Mo in Im3̄m, No. 229, freestanding 1.12 nm (110) film, 5 atomic layers, 300 K, current along [1-1-1]
functional: PBEsol on rescaled r2SCAN geometries
remark: not checked against measurements
ballistic conductance per unit width: 20.3 G₀/nm
ballistic conductance per unit cross-sectional area: 1.42 ×10¹⁵ S/m²
ballistic G/A as a fraction of the bulk value: 1.10
relative conductivity σ/σ_bulk (constant-τ approximation, same τ for both): 0.923

AlRu in Pm3̄m, No. 221, freestanding 1.94 nm (100) film, 13 atomic layers, both faces Al-terminated, 300 K, current along [010]
functional: PBEsol on rescaled r2SCAN geometries
remark: not checked against measurements
Sharvin conductance per unit width with E_F shifted by -0.2 eV: 30.7 G₀/nm
Sharvin conductance per unit width with E_F shifted by -0.1 eV: 28.4 G₀/nm
Sharvin conductance per unit width with E_F shifted by +0.1 eV: 22.6 G₀/nm
Sharvin conductance per unit width with E_F shifted by +0.2 eV: 19.4 G₀/nm

Ir in Fm3̄m, No. 225, freestanding 0.67 nm (111) film, 3 atomic layers, 300 K, current along [10-1]
functional: r²SCAN
remark: not checked against measurements
ballistic conductance per unit width: 18.1 G₀/nm
ballistic conductance per unit cross-sectional area: 2.10 ×10¹⁵ S/m²
ballistic G/A as a fraction of the bulk value: 1.05
relative conductivity σ/σ_bulk (constant-τ approximation, same τ for both): 0.817

Cu in Fm3̄m, No. 225, freestanding 3.1 nm (111) film, 15 atomic layers, with 9 H atoms/nm² adsorbed in an ordered layer on the top face, 300 K, current along [1-21]
functional: RPBE on rescaled r2SCAN geometries
remark: not checked against measurements
ballistic conductance per unit width: 35.5 G₀/nm
ballistic conductance per unit cross-sectional area: 0.864 ×10¹⁵ S/m²
ballistic G/A as a fraction of the bulk value: 0.806
relative conductivity σ/σ_bulk (constant-τ approximation, same τ for both): 0.607
ballistic conductance relative to the clean film along the same crystal direction: 0.839

MoSi2 in I4/mmm, free-standing 0.68 nm thick (110) film, 3 atomic layers, with 5.6 F atoms/nm² adsorbed in an ordered layer on the top face, 300 K, current along [1-1-1]
functional: PBEsol on rescaled r2SCAN geometries
remark: not checked against measurements
ballistic conductance per unit width: 4.84 G₀/nm
ballistic conductance per unit cross-sectional area: 0.553 ×10¹⁵ S/m²
ballistic G/A as a fraction of the bulk value: 3.55
relative conductivity σ/σ_bulk (constant-τ approximation, same τ for both): 2.08
ballistic conductance relative to the clean film along the same crystal direction: 0.901